We ran PBEsol on Fe substituting for Cr in a sheet of CrSiTe3 (1 in 6) (remark: doubtful) and found that its ΔE_sub is 0.65 eV.
When Cd substituting for Li (next to 4 Bi and 4 Li) in cubic Li3Bi [Fm-3m] (1 in 24) is calculated with LDA (remark: doubtful: it includes the strain energy of another functional's geometry), the ΔE_sub is 1.54 eV.
We ran MACE-MPA-0 (machine-learned potential) on Sb at the W position in Nb1 Se4 W1 [P-6m2] (substitution level 1/4) (remark: doubtful: it includes the strain energy of another functional's geometry) and found that its ΔE_sub is 2.73 eV.
When vanadium at the Ti position in AlB2-type TiB2 (substitution level 1/8) is calculated with PBEsol, the ΔE_sub is 1.01 eV.
We ran AM05 on P at the N position (site 2 of 6) in ordered In0.5Ga0.5N [P3m1] (substitution level 1/18) (remark: doubtful: it includes the strain energy of another functional's geometry) and found that its ΔE_sub is 1.94 eV.
We ran MACE-MPA-0 (machine-learned potential) on Nb at the Ti position in ordered TiGa0.25Al0.75 [Pmmm] (substitution level 1/16) and found that its ΔE_sub is 0.15 eV.
When Fe at the Co position in Co1 Ni3 Si4 [Pm] ((100) biaxial strain ε∥ = +2% (ordered-cell indexing), 1 of 4 sublattice sites) is calculated with SevenNet-0 (machine-learned potential), the ΔE_sub is 0.20 eV.
We ran PET-OMat-S (machine-learned potential) on Hg at the Ga position in As1 Ga1 (substitution level 1/16) and found that its ΔE_sub is 1.28 eV.
We ran LDA on Sn at the Zr position in Cl3 Zr1 [P6_3/mcm] (substitution level 1/6) (remark: doubtful: it includes the strain energy of another functional's geometry) and found that its ΔE_sub is 2.43 eV.
We ran LDA on Se at the P position (next to 2 Ga and 2 In) in ordered In0.75Ga0.25P [Amm2] (doped at 1 in 16, biaxially strained by +2.25% in the (001) plane) (remark: doubtful: it includes the strain energy of another functional's geometry) and found that its ΔE_sub is 0.01 eV.
We ran PET-OMat-S (machine-learned potential) on B at the C position (site 2 of 2) in C3 Nb4 [R-3m] (substitution level 1/12) and found that its ΔE_sub is 0.14 eV.
We ran PBEsol on Br at the Te position (site 2 of 2) in Cd6 S1 Se3 Te2 [P3m1] (substitution level 1/6) (remark: doubtful) and found that its ΔE_sub is 0.03 eV.
When As at the Ge position (site 2 of 2) in C1 Ge2 Si5 [R3m] (substitution level 1/8) is calculated with PBEsol (remark: doubtful: it includes the strain energy of another functional's geometry), the ΔE_sub is 0.04 eV.
We ran PET-OMat-S+D3(BJ) (machine-learned potential) on Ta at the Ti position in S6 Sn2 Ti1 [P-3m1] (substitution level 1/4) and found that its ΔE_sub is 0.65 eV.
When Sb at the Te position (next to 6 Sn) in Pb1 Sn3 Te4 [Pm-3m] (substitution level 1/16) is calculated with PET-OMAD-S (machine-learned potential), the ΔE_sub is 0.70 eV.
We ran PW91 on B at the Si position (site 2 of 2) in Ge3 Si2 Sn1 [P3m1] (substitution level 1/8) (remark: doubtful: it includes the strain energy of another functional's geometry) and found that its ΔE_sub is 0.93 eV.
We ran PBE+D3(BJ) on Al at the Mg position (site 2 of 3) in Mg1 O2 Sn1 [Pm] (substitution level 1/6) and found that its ΔE_sub is 0.74 eV.
We ran PBEsol on Cl at the O position (site 6 of 6) in ordered Hf0.75Zr0.25O2 [Pmm2] (substitution level 1/16) (remark: doubtful: it includes the strain energy of another functional's geometry) and found that its ΔE_sub is 5.16 eV.
We ran PBEsol on Ti at the Ge position in argutite (GeO2) (substitution level 1/8) and found that its ΔE_sub is -3.82 eV.
We ran r²SCAN on I at the Se position in Mn1 Se1 [C2/m] (doped at 1 in 18, biaxially strained by +2% in the (11-20) plane) (remark: doubtful: it includes the strain energy of another functional's geometry) and found that its ΔE_sub is 2.21 eV.
When Al substituting for Si (site 1 of 8) in GeSi4 [Cm] (1 in 24) is calculated with PBE, the ΔE_sub is 0.68 eV.
When Hf at the Sc position in Mo4 Sc1 Ta1 [F-43m] (substitution level 1/4) is calculated with PET-OMAD-S (machine-learned potential), the ΔE_sub is -0.32 eV.
We ran PBEsol on W substituting for Zr in ZrNb3C4 [R-3m] (1 in 4) and found that its ΔE_sub is 2.13 eV.
When Ta at the Ir position (site 1 of 2) in Ir3 O8 Ru1 [Cmmm] (substitution level 1/6) is calculated with r²SCAN (remark: doubtful), the ΔE_sub is -6.46 eV.
When Ca substituting for K in rhombohedral KNbO3 [R3m] (1 in 7) is calculated with PBE (remark: doubtful: it includes the strain energy of another functional's geometry), the ΔE_sub is -1.74 eV.
When Al substituting for Si (site 1 of 5) in SnSi5Ge5C [Pm] (1 in 10) is calculated with PBEsol, the ΔE_sub is -0.97 eV.
When Sn at the Zr position in C1 Hf2 N3 Zr2 [R-3m] (substitution level 1/8) is calculated with PET-OMat-S (machine-learned potential), the ΔE_sub is 6.06 eV.
When Zr at the Ta position in Co6 Ta1 Ti1 [P4/mmm] (substitution level 1/4) is calculated with PBE (remark: doubtful: it includes the strain energy of another functional's geometry), the ΔE_sub is 0.46 eV.
We ran MACE-MPA-0 (machine-learned potential) on Ta at the Nb position in Mo1 N4 Nb1 Zr2 [Pmm2] (substitution level 1/4) and found that its ΔE_sub is -0.03 eV.
We ran PET-OMAD-S (machine-learned potential) on Al substituting for Si (site 5 of 11) in PbSi11 [P3m1] (1 in 44) and found that its ΔE_sub is 0.51 eV.
When Pb at the Ti position in a sheet of Br3 Ti1 (substitution level 1/8) is calculated with PET-OMat-S+D3(BJ) (machine-learned potential), the ΔE_sub is 1.53 eV.
We ran SevenNet-l3i5 (machine-learned potential) on Co at the Ru position in La1 P2 Ru2 [I4/mmm] (substitution level 1/10) and found that its ΔE_sub is 0.18 eV.